Computed values

| Compound | Case | Method | Remark | Maximum total electron ionization cross section σ_max [Å²] |
|---|---|---|---|---|
| gaseous CHFClI | name: chlorofluoroiodomethane | binary-encounter-Bethe (BEB) theory on Hartree-Fock orbitals with an ωB97M-V threshold | this method missed its lab check | 10.6 |